Computed values

GGA-PBEsol predicts that a neutral Si vacancy (next to 1 Ge and 3 Si) in ordered Ge0.25Si0.75 in R3m, rhombohedral (28-atom host supercell) (remark: doubtful: the moment doesn't fit the electron count, so bands are partly filled on this k-mesh) has a total spin moment m_s of the cell of 0.666 μ_B and a largest on-site spin moment of 0.034 μ_B.
PBE+D3(BJ) gives an isolated sheet of CdI2-type SnSe2 (3L) an E_vac − E_VBM of 5.90 eV.